r2SCAN, with a core hole predicts that GaCo₄Mn₂Ge in R3̄m has a mean E_B(Co 2p3/2) with the core hole included of 777.96 eV and a ΔE_B of Co 2p3/2 (max − min over sites) of 0.03 eV.